Computed values

Q: What does HSEsol give for Pb substituting for Pt in Pt2Si (space group I4/mmm) (1 in 16)?
A: The DOS near EF (about ±0.4 eV) is 0.242 states/eV per atom.

Task: estimate the PBEsol result for the (110) facet of tetragonal Zr2Hf3CN4 (space group I4/mmm) (9.1 Å film).
Answer: work function 2.37 eV

Task: estimate the r2SCAN result for a substitutional aluminum impurity at the tungsten site (site 2 of 2) in monoclinic WO3 (space group P21/c) (1 in 8).
Answer: theoretical occupied-unoccupied gap 1.130 eV

Q: What does DD-r2SCANH give for a substitutional niobium impurity at the vanadium site (site 1 of 2) in orthorhombic V2BaO6 (space group C222) (1 in 6)?
A: The theoretical largest eigenvalue gap in the neighborhood of the Fermi level is 5.820 eV and the theoretical occupied-unoccupied gap is 5.820 eV.

Task: estimate the PET-OMat-S (machine-learned potential) result for a neutral antimony-on-aluminum antisite defect (next to 4 As) in tetragonal AlGaAsSb (space group P-4m2) (32-atom cell, from the pure elements).
Answer: E_form 2.00 eV

Task: estimate the rSCAN result for the (010) facet of monoclinic Al2O3 (space group P21/c) (6.0 Å film) (remark: doubtful: it includes the strain energy of another functional's geometry).
Answer: γ_surf 1.22 J m⁻²
In the lab, Al2O3 (phase not stated) shows a mean surface energy of 0.905 J/m² (face).

Q: What does r2SCAN give for the (110) surface of Hf2ZrCoCu2Al3 (space group Amm2) (5.6 Å film)?
A: The nearest-neighbor distance averaged over all atoms is 2.524 angstrom, the film thickness (nucleus to nucleus) is 4.905 angstrom and the shortest interatomic distance is 2.397 angstrom.

Q: What does MACE-MPA-0 (machine-learned potential) give for a neutral Cu vacancy (next to 4 Co, 6 Cu and 2 Pt) in Co2PtCu5 (space group Cmmm) (32-atom cell, from the pure elements)?
A: The E_form is 1.24 eV.